Computed values

Crystal  Symmetry  Functional  Remark  Energy of mixing from Cu2O and Cu2Se in the Pn-3m structure [meV/atom]
Cu8Se3O  F-43m  MACE-MPA-0+D3(BJ) (machine-learned potential)  doubtful: the cell and its end members may not have kept one structure  90.61